DFT results

r2SCAN meta-GGA gives zirconium titanium carbide (Zr<sub>2</sub>Ti<sub>2</sub>C<sub>3</sub>) [C2/m, #12] a calculated E<sub>gap</sub> of 0.00 eV.
HSE06 hybrid DFT gives Sc2TlP [R-3m] a net magnetization of 0.00 Bohr magnetons per atom.
r2SCAN+U, with independent particles predicts that ZnCr<sub>3</sub>(SO<sub>4</sub>)<sub>6</sub> [R3, #146] has an imaginary refractive index k of the film at 365 nm of 0.17 and an index of refraction of the film at 365 nm of 1.99.
r2SCAN, for the best-conducting or the mean polarisation predicts that Sc<sub>6</sub>GeSe<sub>5</sub> [C2/m, #12] (remark: above a zero of ε1 at 1.61 eV that is too damped to count) has an energy of the lowest-lying plasmon mode for the most conducting or the mean polarization of 18.27 eV.
r2SCAN+rVV10 gives the intermetallic Nb<sub>8</sub>Fe (3-1-21) surface [R-3, #148] a surface energy σ of 2.77 J/m².
HSE06 hybrid DFT predicts that potassium copper titanium selenide (KCu<sub>3</sub>TiSe<sub>4</sub>) [P-43m, #215] has a calculated minimum direct band gap of 2.90 eV, a calculated E<sub>g</sub> (with SOC) of 2.38 eV, a crystal density of 4.32 g/cm^3 and a decomposition energy (negative if stable) of 51 meV per atom.
r2SCAN meta-GGA predicts that UNi4Pt [F-43m] has an average volume per atom of 13.2 Å3/atom.
r2SCAN meta-GGA predicts that Y2ZrO5 [P21/c] has a crystal density of 5.40 g/cm^3, a decomposition energy (negative if stable) of 53 meV per atom and a cohesive energy E<sub>c</sub> of 7.31 eV/atom.
HSE06, of the electrons alone, at long wavelengths predicts that CdGaSbTe [R3m, #160] has a double refraction of 0.176 and a real part of the refractive index of 3.326.
r2SCAN meta-GGA gives barium ruthenium oxide (Ba<sub>2</sub>Ru<sub>3</sub>O<sub>8</sub>) [C2/m, #12] a crystal density of 6.03 g/cm^3, a decomposition energy (negative if stable) of 67 meV per atom and a cohesive energy E<sub>c</sub> of 5.30 eV/atom.
r2SCAN meta-GGA gives the intermetallic YPd<sub>2</sub>Al<sub>3</sub> (11-21) surface [P6/mmm, #191] a work function Φ of 4.21 eV.
r2SCAN+rVV10 gives a (11-21)-oriented surface of tungsten nitride (W<sub>5</sub>N<sub>6</sub>) [P6<sub>3</sub>/mcm, #193] a work function Φ of 4.79 eV.
r2SCANh gives AsSe<sub>2</sub> [C2, #5] a calculated minimum direct band gap of 2.28 eV, a calculated E<sub>g</sub> (with SOC) of 2.01 eV, a crystal density of 4.41 g/cm^3 and a decomposition energy (negative if stable) of 14 meV per atom.
r2SCAN meta-GGA gives intermetallic Fe<sub>4</sub>Co<sub>5</sub> [I4/mmm, #139] an average volume per atom of 11.4 Å3/atom.
r2SCANh gives barium cerium indium oxide (Ba<sub>4</sub>Ce<sub>2</sub>In<sub>2</sub>O<sub>11</sub>) [Pm, #6] an electronic contribution to the dielectric constant of 4.23, a frequency of the lowest Γ-point optical mode of 34 cm⁻¹ and a highest optical phonon frequency for q → 0 including the nonanalytic term of 715 cm⁻¹.
r2SCAN+rVV10 gives calcium aluminum fluoride (Ca<sub>2</sub>AlF<sub>7</sub>) [Pnma, #62] a net magnetization of 0.00 Bohr magnetons per atom.